DFT results

clean α-Al2O3(0001) slab, surface Al atom (bonded to 3 O, and to O of the adsorbate; 0.3 Å above the adsorbate-free surface's top heavy atom) beside reacted hexafluoroacetylacetone (enol) (split into C5HF6O2 (on Al) and H (on O)), areal coverage of 0.73 per square nanometer | PBEsol ΔSCF on r2SCAN+rVV10 geometries (remark: its lab check passed, but had no case like this; its calibration, in a metal, may not carry over; other products may be lower) | core-level Al 2p3/2 binding energy (from the vacuum level of the adsorbate-free surface, calibrated to one measured line) 78.79 eV